Computed values

α-cristobalite SiO₂(101) slab with 4.9 single Si–OH groups per square nanometer of surface, reaction Ge-O-H* + SiCl4 → Ge-O-SiCl3* + HCl (next cycle's ligand exchange; following O-H* + GeCl4 → O-GeCl3* + HCl and then O-GeCl3* + H2O → O-GeCl2(OH)* + HCl and then O-GeCl2(OH)* + H2O → O-GeCl(OH)2* + HCl and then O-GeCl(OH)2* + H2O → O-Ge(OH)3* + HCl; the grafted Ge is bonded to one O of the surface), computational cell spanning 1.63 nm^2; transition-state theory on r2SCAN+rVV10 (remark: this method missed its lab check on barriers; a lower path may exist); log10 k for the surface reaction of the adsorbed reactant (k in s⁻¹, 300 °C): 5.1; log10 k for the surface reaction of the adsorbed reactant (k in s⁻¹, 400 °C): 6.1